Simulation summary

When tetragonal BaLa<sub>5</sub>Te<sub>8</sub> (I-4, no. 82) is calculated with SevenNet-0 (machine-learned potential), the ΔE<sub>f</sub> is -1.68 eV per atom. When rhombohedral Ti<sub>3</sub>NbC<sub>2</sub>N<sub>2</sub> (R-3m, no. 166) is calculated with DFT-PBEsol, the volume per atom is 9.9 Å^3/atom. When Cu3PSe4 (Pmn21) (+3% uniaxial strain along [100], other dimensions held) is calculated with DFT-PBEsol, the strain energy per atom is 5.700 meV per atom and the axial stress under uniaxial loading (tensile positive) is 3.097 GPa. When α′-Ag3In (Pm-3m) (+2.4% uniaxial strain along [111]) is calculated with DFT (LDA), the mean density of states in a window of roughly ±0.2 eV centred on E<sub>F</sub> is 0.303 states/eV per atom, the average electron speed at the Fermi level is 12.17 10⁵ m/s, the strain energy per atom is 4.567 meV per atom and the axial stress under uniaxial loading (tensile positive) is 3.384 GPa. We ran MS-PBEl on hexagonal Ag<sub>2</sub>Ge<sub>3</sub> (P6<sub>3</sub>/mmc, no. 194) and found that its ΔE<sub>f</sub> is 0.21 eV per atom. We ran DFT-HSE06 on tetragonal ordered In<sub>0.25</sub>Ga<sub>0.5</sub>Al<sub>0.25</sub>P (P-42m, no. 111) and found that its calculated band gap is 2.25 eV. We ran PET-OMat-S (machine-learned potential) on trigonal Ti<sub>2</sub>Nb<sub>3</sub>MoC<sub>4</sub> (P3m1, no. 156) and found that its volume per atom is 13.0 Å^3/atom. We ran DFT-r2SCAN on cubic K$_2$RbP (Pm$\bar{3}$m) and found that its ΔE<sub>f</sub> is -0.08 eV per atom.